First-principles data

* ordered Ta0.5Nb2.5Si2 (P4/m): PET-OMat-S (machine-learned potential) transverse speed of sound in a polycrystal 3.598 km/s, elastic Debye temperature 472.8 K
* Au-Cd compound Au2Cd (Immm): DFT (r2SCAN) transverse speed of sound in a polycrystal 1.143 km/s, elastic Debye temperature 146.3 K